Calculated properties

crystal, symmetry, theory, calculated minimum direct energy gap [eV]
Co3Ra4O10, P2_1/c, DFT-r2SCAN, 0.51
double perovskite calcium orthotellurate, -, DFT-HSE06, 5.74